Formula & Symmetry & Functional & Result & observed \\
\hline
ordered HfSe0.5S1.5 & P-3m1, #164 & r²SCAN+rVV10 & ΔHf -1.74 eV atom⁻¹ & - \\
Ba2TiSi2O8 & P4bm & r2SCAN & bulk modulus B0 90 GPa & bulk modulus 56.9 GPa (fresnoite, 298 K, adiabatic, constant electric field) \\
Sn6P2TeSe3 & C2/m, #12 & r²SCAN+rVV10 & density of states at the Fermi level 0.37 per eV per atom & - \\
yttrium sulfate & Pbcn, #60 & r2SCAN & average QTAIM charge of Y 2.41 e; average QTAIM charge of S 4.16 e; average QTAIM charge of O -1.44 e & - \\
CaAgTaS4 & Cmcm, #63 & r²SCAN+rVV10 & hole effective mass along [100] 1.2 mₑ; b-axis hole effective mass 1.3 mₑ; mh* along c 1.8 mₑ & - \\
Y2ZnGa3 & Imm2, #44 & r2SCAN & ρλ figure of merit along the worst transport axis 16.2 ×10⁻¹⁶ Ω m² & - \\
AuHfN & I4/mmm, #139 & r2SCAN & shortest Hf–N distance 2.12 Å; shortest Au–Au distance 2.73 Å & - \\
RbTlUO4 & I4mm & r2SCAN & splitting of the top two valence bands 0.42 eV & - \\
ordered Hf0.5Zr0.5O2 & I4_1/a, #88 & r²SCAN + spin-orbit coupling & valence-band spin-splitting energy 0.00 meV; k-linear spin-splitting coefficient of the valence band 0.00 eV Å; magnitude of the conduction-band spin splitting 0.00 meV; spin-splitting coefficient αCB 0.00 eV Å & - \\
Ba5In5Si & P-6m2, #187 & r2SCAN & absorption cross section per unit volume of a small sphere in water from 400 to 700 nm 17 μm²/μm³; absorption cross section per unit volume of a small sphere in water from 700 to 1350 nm 4.5 μm²/μm³ & - \\
Ni(SeO3)2 & P21/c & r²SCAN+U & CBM effective mass 1.70 mₑ & - \\
BaCoPuO5 & C2/c & r²SCAN+U & μ0M 0.45 T & - \\